{"compound": "Ge2ZrSnO6", "space_group": "P4/mmm", "method": "MS1", "photon energy at which the absorption coefficient reaches 10 μm⁻¹ [eV]": 2.856, "reflectivity R(λ = 589 nm) [%]": 26.65, "refractive index n (λ = 589 nm)": 3.134, "extinction coefficient at 589 nm": 0.035, "refractive index n (λ = 193 nm)": 1.445, "extinction coefficient at 193 nm": 1.157}